Simulation summary

Ca2H4Ni (space group No. 65), Pb-on-Ca substitution (Pb_Ca), substitution level 1/8
functional: DFT-PBEsol
electronic density of states near the Fermi level (within about 0.4 eV): 0.286 states/eV per atom